DFT results

- tetragonal Ba5 F24 In4 Yb1 (P4/m): HSE calculated E_g^dir 0.43 eV
- monoclinic Al1 O3 S1 Sb1 (C2): r2SCAN+rVV10 calculated E_g^dir 1.86 eV
- SrCaMnGeO6 (Pc): HSE calculated E_g^dir 2.11 eV, calculated E_g (with SOC) 1.94 eV
- orthorhombic Cd1 Cs6 Ge8 (Fmm2): HSE calculated E_g^dir 1.67 eV, ρ 4.28 g/cc
- CoWO4(CO2) (Pc): r2SCAN+U+rVV10 calculated E_g^dir 3.41 eV
- trigonal Bi1 In3 Te6 (P-31c): r2SCAN+rVV10 calculated E_g^dir 1.70 eV
- triclinic Cs5 In1 Te3 (P1): r²SCAN calculated E_g^dir 1.76 eV
- BaYCuO3 (Pnma): r²SCAN calculated E_g^dir 2.41 eV
- cubic Ge2 Rb1 Te3 Tl1 (P2₁3): r2SCANh calculated E_g^dir 2.01 eV, calculated E_g (with SOC) 1.61 eV, ρ 5.20 g/cc, decomposition energy (negative if stable) 118 meV/atom
- cubic potassium hexahydridosilicate (Fm-3m): HSE calculated E_g^dir 3.57 eV
- La2In3N5 (Cm): r²SCAN calculated E_g^dir 0.87 eV
- rhombohedral Li1 N2 Sb1 (R-3m): HSE calculated E_g^dir 3.72 eV
- monoclinic Cs1 Ga1 Te2 (C2/c): r2SCANh calculated E_g^dir 2.53 eV, ρ 4.53 g/cc
- tetragonal Ag1 Ga1 Hg2 S4 (I-4): HSE calculated E_g^dir 1.11 eV
- trigonal PdAs₂O₆ (palladium(II) metaarsenate) (P-31m): HSE calculated E_g^dir 3.53 eV
- orthorhombic Cd2 Fe2 S10 Zn5 (Pma2): HSE calculated E_g^dir 1.44 eV